{"compound": "bare NiAl(110)", "system": "surface Ni atom (bonded to 6 Al and 4 Ni, and to Cl of the adsorbate; 0.2 Å below the adsorbate-free surface's top heavy atom; one of 2 alike) beside reacted SiMeCl3 (split into CH3Cl2Si (on Ni) and Cl (on Al and Ni)), coverage 1.08 per nm²", "method": "RPBE ΔSCF on r2SCAN+rVV10 geometries", "remark": "its lab check passed, but had no case like this; other products may be lower", "Ni 2p3/2 binding energy (referenced to the Fermi level, calibrated to one measured line) [eV]": 852.45, "Ni 2p3/2 chemical shift referenced to the substrate's own Ni 2p3/2 line [eV]": -0.42}
{"compound": "clean NiSi(010) slab (Miller indices referred to the Pnma cell with b shortest)", "system": "surface Ni atom (bonded to 6 Si, and to Zn of the adsorbate; 1.3 Å below the adsorbate-free surface's top heavy atom) beside reacted ZnMe2 (split into CH3Zn (on Ni and Si) and CH3 (on Si)), coverage 0.89 per nm²", "method": "PBEsol ΔSCF on r2SCAN+rVV10 geometries", "remark": "its lab check passed, but had no case like this; the thin slab distorts; the surface is metastable, as it has a lower form; its calibration, in a metal, may not carry over; other products may be lower", "Ni 2p3/2 binding energy (referenced to the Fermi level, calibrated to one measured line) [eV]": 853.24}